Calculated properties

Formula & Space group & Case & Method & Remark & Result \\
\hline
bixbyite In₂O₃ & Ia3̄ & N–Al complex (NO–AlIn), +2 charge state, spin-1/2, at the In site with 6 O neighbors at an average distance of 2.19 Å, near-C1 symmetry & HSE06 & - & net spin on all the Al atoms 0.00 electrons; net spin on all the In atoms 0.02 electrons; net spin on all the N atoms 0.71 electrons; net spin on all the O atoms 0.26 electrons \\
the gas-phase dissociative electron attachment e⁻ + La(NH2)(NEtMe)2 → La(NEtMe)2⁻ + NH2 & - & - & ωB97M-V//ωB97X-D3(BJ) & not checked against measurements & thermochemical threshold energy at 0 K 3.51 eV \\
ZnInGaO₄ & R3m & Rh at the In position (RhIn), 1 × 10²⁰ neutral defects per cm³, ordered configuration, averaged over crystal directions & r2SCAN + T-matrix and Boltzmann transport & this method missed its lab check; the real, disordered material conducts heat much less well; probably a little high, from the phonon mesh & reduction of the lattice thermal conductivity at 300 K 4.7 %; added thermal resistivity at 300 K 2.1 m K/kW \\
gas-phase dissociation CoCp(C2Me2)(CO) → Co(C2Me2)(CO) + Cp & - & C2Me2: 2-butyne & PBE0-D3(BJ)//ωB97X-D3(BJ) & not checked against measurements; the double hybrid and the other functionals disagree & bond dissociation energy at 0 K 2.86 eV \\
the reaction Ru(tmm)(CO)3* → Ru(tmm)(CO)2* + CO* on Al-terminated RuAl(100) precovered with 3.1 CH3CH(CH2)CH3 per nm² & - & 1.61 nm² cell, tmm: trimethylenemethane & rev-vdW-DF2 & this method missed its lab check on clean surfaces' barriers & activation barrier from the adsorbed reactant 0.40 eV; energy of the transition state less that on the clean surface, both relative to the gas 0.58 eV \\
CH₃OH* → CH₂OH* + H* on Mo(321) already carrying 10.8 × 10¹⁴ F adatoms/cm² & - & slab area 1.11 × 10⁻¹⁴ cm² per cell & optB88-vdW//rev-vdW-DF2 & not checked against measurements & reaction energy (each species adsorbed separately) 0.70 eV \\
Ga₂O₃ with an amorphous structure & - & O atom (bonded to 3 Ga; 1.53 Å from the defect) at interstitial H (charge -1; as a hydroxyl; nearest metals Ga at 2.4 Å, Ga at 2.4 Å, Ga at 2.6 Å, Ga at 2.6 Å and Ga at 2.6 Å) & LAK on r2SCAN geometries & such values missed their lab check; a learned potential made the glass; metals trap two of the electrons; includes a lasting rearrangement of the glass & quadrupole coupling C_Q of ¹⁷O 3.68 MHz \\
O-covered InP(110) at a coverage of 2.0 O atoms/nm², starting from the clean surface & - & removal of one surface atom as InO(g), periodic surface cell, 1.47 nm² in area & RPBE//r2SCAN+rVV10 & not checked against measurements; a rebuilt layer, which a real surface needn't reach; an upper bound & removal energy (at the easiest site found, with any ligands taken from the surface) 5.86 eV \\
a-InZnO (In:Zn = 1:2) & - & Zn atom (neighbours O at 1.97, 1.97 and 1.97 Å; H at 1.73 Å; nearest metal In at 3.00 Å; 1.73 Å from the defect) at an O vacancy with two H 4.3 Å away (charge 0; as two H on metals; the missing O was bonded to 4 In; the metals nearest to the vacant site are In at 2.2 Å, In at 2.7 Å, In at 2.7 Å, In at 2.9 Å and Zn at 3.0 Å) & r2SCAN & not checked against measurements; a learned potential made the glass; includes a lasting rearrangement of the glass; with the core hole its sign may differ & initial-state Zn 1s binding-energy shift (relative to its element's mean in the defect-free film) 0.48 eV; initial-state Zn 1s binding-energy shift (relative to the same atom without the defect) -0.28 eV \\
HfSiO₄ & I4₁/amd & Mn at the Hf position (MnHf), spin-polarized, total moment 5 μB at charge state +2 and 4 μB at charge state +1 & r2SCAN & the spin is unsure; one charge would lose its carrier to a band; this method missed its lab check & transition level above valence band (+2/+1) -0.51 eV; transition level below conduction band (+2/+1) 6.50 eV \\
gaseous Pd(OH)(dmap) & - & name: (1-dimethylamino-2-propoxo)(hydroxo)palladium & ωB97M-V//ωB97X-D3(BJ) & not checked against measurements; the ion is at best metastable & adiabatic ionization energy 7.63 eV \\
4H-SiC & - & O–S complex (Oᵢ–S_{C}), 4H polytype, charge +1, spin 1/2, on the quasi-cubic site of C, about C1 symmetry, nucleus: S with 4 Si at 2.17 to 2.30 Å, part of the defect, 5.59 Å from the atom with the most spin & HSE06 & this charge is never the stable one & quadrupole coupling eQVzz/h of ³³S 6.94 MHz; field-gradient asymmetry η 0.08; net spin on the atom (in its Voronoi cell) 0.001 electrons; net p spin on the atom (in its PAW sphere) 0.001 electrons \\
amorphous indium gallium zinc oxide with an atomic ratio of In:Ga:Zn = 2:1:3 & - & O atom (of a hydroxyl; neighbours In at 2.12 Å (which has 5 O), Zn at 2.24 Å (5 O), In at 2.28 Å (6 O); H at 1.009 Å; 1.01 Å from the defect) at interstitial H (charge +1; as a hydroxyl; nearest metals Zn at 2.5 Å, In at 2.7 Å, In at 2.7 Å, In at 2.7 Å and Zn at 2.9 Å), broadened by 1 eV, energy scale aligned to the experimental peak of ZnO & r2SCAN with half a core hole & such values missed their lab check; a learned potential made the glass; includes a lasting rearrangement of the glass & onset of the O K-edge absorption (where the cross-section reaches 0.25 Mb) 532.81 eV; centroid of the O K-edge absorption (over 528 to 548 eV) 539.84 eV; peak energy of the O K-edge absorption (1st of 3 peaks) 535.2 eV; peak energy of the O K-edge absorption (2nd of 3 peaks) 538.2 eV; peak energy of the O K-edge absorption (3rd of 3 peaks) 540.7 eV \\
amorphous TiSi2O6 & - & one H2O molecule, at one cell's bottleneck, in a ring of 4 Ti, 6 Si and 10 O atoms, centred 2.05 Å from the nearest atom of the undisturbed glass, closest contact H to O 1.82 Å & r2SCAN+rVV10 & not checked against measurements; a learned potential made the glass; a lower path may be missing & barrier to permeation (highest point of the easiest path through the glass, relative to the free gas) 0.05 eV; barrier to diffusion (highest point of the easiest path through the glass, relative to the lowest site) 1.18 eV; zero-point correction to the barrier to permeation 0.11 eV \\
amorphous In-Ga-Zn oxide (In:Ga:Zn = 3:2:1) & - & O atom (bonded to 3 Ga; 2.62 Å from the defect) at an O vacancy holding two H (charge 0; as two H on metals; the missing O was bonded to 2 In and 1 Ga; nearest metals Ga at 2.0 Å, In at 2.0 Å, In at 2.2 Å, Ga at 3.2 Å and Ga at 3.4 Å) & r2SCAN & not checked against measurements; a learned potential made the glass; with the core hole its sign may differ & initial-state O 1s binding-energy shift (relative to its element's mean in the defect-free film) 0.04 eV; initial-state O 1s binding-energy shift (relative to the same atom without the defect) -0.29 eV \\
reaction of YCl₃ with HCOOH to form Y(HCOO)Cl₂ and HCl in the gas phase & - & - & transition-state theory with Eckart tunneling on ωB97M-V//ωB97X-D3(BJ) & this method missed its lab check on rates; in ωB97M-V at 300 °C it's limited by collisions, so only an upper bound; overstated, as the saddle lies below the reactants & log10 of the reaction probability per collision (100 °C, high-pressure limit) 0.0; log10 of the reaction probability per collision (200 °C, high-pressure limit) 0.0; log10 of the reaction probability per collision (300 °C, high-pressure limit) 0.0; log10 of the reaction probability per collision (400 °C, high-pressure limit) -0.1 \\
alpha-Al2O3 & R-3c & Mo on Al's site, charge +2, spin 1/2, about C1 symmetry & r2SCAN on HSE06 geometries & - & net spin on all the Al atoms 0.02 electrons; net spin on all the Mo atoms 0.78 electrons; net spin on all the O atoms 0.20 electrons \\
Ta₅N₆ & P6₃/mcm & Nb at the Ta position (NbTa), most stable of the symmetry-inequivalent sites & PBEsol on r2SCAN geometries & not checked against measurements & solution energy (against bulk Nb and bulk Ta) -0.06 eV \\
wurtzite GaN & - & Zn–Cd complex (ZnGa–CdGa), charge 0, spin 1, about C1 symmetry, nucleus: Ga with 4 N at 1.93 to 1.95 Å, 4.8 Å from the atom with the most spin & PBEsol on HSE06 geometries & the isotropic part lacks core polarization & isotropic ⁶⁹Ga hyperfine coupling a -19.2 MHz; axial ⁶⁹Ga hyperfine coupling b (A∥ = a + 2b) 0.65 MHz \\
excess oxygen atom in a-Ti₃₈B₂₅N₃₇ & - & ensemble average over cells, no zero-point contribution & r2SCAN & not checked against measurements; a cell of the glass isn't fully settled; the settled glass's own saddles weren't calculated, which makes the barrier unsure; a most stable site has a host atom moved to another place, and a lower one may have been missed; a site's energy may be too low, if the glass itself settled; for H in metallic glasses such barriers are mostly above the measured ones; a learned potential made the glass & activation energy of diffusion 3.36 eV \\
WSi₂ & I4/mmm & vanadium at the Si position, chemical potentials bounded by the elemental phases or spontaneous vacancy formation, competing compounds not considered & RPBE on r2SCAN geometries & not checked against measurements; may not be converged with the cell's size & solution energy (W-rich, V from bulk V) 1.30 eV; solution energy (Si-rich, V from bulk V) 1.75 eV \\
hexagonal La₂O₃ & - & Sb at the La position (SbLa), charge -1, spin 1/2, about Cs symmetry, nucleus: O with 5 La at 2.43 to 2.82 Å, 2.8 Å from the atom with the most spin & DD-PBE0 on HSE06 geometries & this charge is never the stable one; the sign means little, as η is near 1 & quadrupole coupling eQVzz/h of ¹⁷O 0.53 MHz \\
Mg_2/Si(100)-p(2×2), clean, asymmetric dimers & - & lowest-lying isomer found, unreacted with the support & rev-vdW-DF2 & the same calculation in r2SCAN+rVV10 missed its lab check; may include a change of the surface itself; a cluster fell apart in this method & binding energy per atom against isolated adatoms (positive if bound) -0.14 eV; energy to detach one atom as an isolated adatom -0.27 eV \\
Ni2Si & Pnma & Ir migration by the vacancy mechanism, on Ni's site, paired with a vacancy of Ni, axes b < a < c & RPBE on r2SCAN geometries & not checked against measurements & solute-vacancy binding energy (positive if they attract) 0.18 eV \\